compound, system, method, remark, contact hyperfine parameter for O-17 [MHz], principal ¹⁷O HFCC (smallest in magnitude) [MHz], intermediate-magnitude principal component of the oxygen-17 hyperfine interaction [MHz], principal ¹⁷O hyperfine coupling constant of largest magnitude [MHz]
amorphous In-Ga-Zn oxide (In:Ga:Zn = 1:3:2), "O atom (neighbours Ga at 1.83 Å (which has 4 O), Ga at 1.88 Å (3 O), Zn at 2.00 Å (4 O); 3.03 Å from the defect) at an O vacancy holding one H (charge 0; as H on metal; the missing O was bonded to 1 In and 2 Ga; nearest metals Ga at 1.7 Å, In at 2.2 Å, Ga at 2.8 Å, Ga at 2.8 Å and Ga at 3.3 Å)", DFT-r2SCAN, not checked against measurements; a learned potential made the glass; this form is never the stable one in HSE06, -71.1, -59.3, -59.4, -94.7
amorphous InGaZnO4 of low density (4.75 g/cm³), "O atom (neighbours Ga at 1.85 Å (which has 4 O), In at 2.20 Å (4 O), In at 2.22 Å (5 O), In at 2.32 Å (4 O); 2.76 Å from the defect) at an O vacancy with one H 3.1 Å away (charge 0; as H on metal; the missing O was bonded to 1 In, 1 Ga and 1 Zn; the metals nearest to the vacant site are In at 1.7 Å, Zn at 2.2 Å, Zn at 3.2 Å, In at 3.4 Å and Ga at 3.4 Å)", HSE06 on r2SCAN geometries, not checked against measurements; a learned potential made the glass; this form is never the stable one in HSE06, -54.6, -45.7, -46.1, -72.1